First-principles data

Calculations on a surface Hf atom (bonded to 4 O and 2 F, and to O of the adsorbate; 1.1 Å below the adsorbate-free surface's top heavy atom) beside adsorbed atomic O on fluorinated m-HfO2(001) with 7.6 bridging F/nm² (surface coverage 0.95 nm⁻²) with PBEsol ΔSCF on r2SCAN+rVV10 geometries (remark: its lab check passed, but had no case like this; one of several forms of this termination; the surface is metastable, as it has a lower form; its calibration, in a metal, may not carry over; less sure for a transition metal in a compound) yield a Hf 4f7/2 BE (vs. E_vac of the adsorbate-free surface, one-point calibration to experiment) of 22.62 eV.